Within r2SCAN, P_Si associated with H near the interface between SiO2 and Si(001), model 3 (3.4 Å into the Si from interface 1) (remark: one site in one model; one charge is only metastable; the same calculation in HSE06 missed its lab check) is found to have a thermodynamic charge-state transition energy (+1/0) from the top of the silicon valence band of -0.09 eV.

Within HISS, interstitial Si near the interface of HfO2/SiO2 on Si(001) (2.6 Å into the amorphous SiO2 from interface 1, the upper (001) face of Si against SiO2, bonded to 2 O at charge +2, bonded to 1 O + 2 Si at charge -2) (remark: one site in one model; includes a wider rearrangement of the stack; the defect moves or rebonds away from this site; the same calculation in HSE06 missed its lab check) is found to have a thermodynamic charge-state transition energy (0/-1) from the top of the silicon valence band of 1.28 eV.

an O vacancy with 2 N in place of 2 O beside it near the interface of Al2O3 on Si(001) (0.2 Å into the amorphous Al2O3 from interface 1, the upper (001) face of Si against Al2O3) was studied in r2SCAN (remark: one site in one model; one charge is only metastable; includes a wider rearrangement of the stack; its rebonding leaves an atom further out short of a bond; the same calculation in HSE06 missed its lab check), where its thermodynamic charge-state transition energy (-1/-2) from the top of the silicon valence band equals -0.18 eV.

Within r2SCAN, interstitial H near the interfaces of the Hf0.5Zr0.5O2/SiO2 stack on Si(001) (0.7 Å into the amorphous SiO2 from interface 2, the first interface of SiO2 with Hf0.5Zr0.5O2, bonded to 1 O at charge +1, bonded to 1 Hf at charge -1) (remark: one site in one model; its depth differs with its charge; the same calculation in HSE06 missed its lab check) is found to have a thermodynamic charge-state transition energy (+1/-1) from the top of the silicon valence band of 0.26 eV.

Within HSE06, a Si vacancy near the interface of HfO2 on Si(001) (0.3 Å into the Si from interface 2, the lower (001) face of Si against HfO2, at a site bonded to 2 O + 2 Si) (remark: one site in one model; one charge is only metastable; the defect moves or rebonds away from this site; includes a wider rearrangement of the stack; this method missed its lab check) is found to have a thermodynamic charge-state transition energy (+2/+1) from the top of the silicon valence band of 1.29 eV, a trap depth below the Si conduction band, +2/+1 transition of -0.16 eV, a (+2/+1) charge transition level above the VBM of amorphous HfO2 of 4.16 eV, a (+2/+1) charge transition level below the CBM of amorphous HfO2 of 1.40 eV, a thermodynamic charge-state transition energy (+1/0) from the top of the silicon valence band of -0.95 eV and a trap depth below the Si conduction band, +1/0 transition of 2.07 eV.

Within TASK, an added Cl atom at a regular Si-Si bond near the Si4O5N2/Si(001) interface (1.0 Å into the Si from interface 1) (remark: one site in one model; the passivant doesn't stay bonded at the defect; the same calculation in HSE06 missed its lab check) is found to have a thermodynamic charge-state transition energy (+1/-1) from the top of the silicon valence band of 0.18 eV.

interstitial H near the interface of Si3N4 on Si(111) (0.3 Å into the Si from interface 1, bonded to 1 N at charge +1, bonded to 1 Si at charge -1) was studied in HISS (remark: one site in one model; one charge is only metastable; its depth differs with its charge; the same calculation in HSE06 missed its lab check), where its thermodynamic charge-state transition energy (+1/0) from the top of the silicon valence band equals 1.78 eV and its thermodynamic charge-state transition energy (+1/-1) from the top of the silicon valence band equals 1.72 eV.

Within r2SCAN, N on Si's site with added H near the interface of Si2N2O on Si(001) (3.9 Å into the Si from interface 1) (remark: one site in one model; one charge is only metastable; an unsure charge correction; the same calculation in HSE06 missed its lab check) is found to have a thermodynamic charge-state transition energy (+2/+1) from the top of the silicon valence band of -0.08 eV.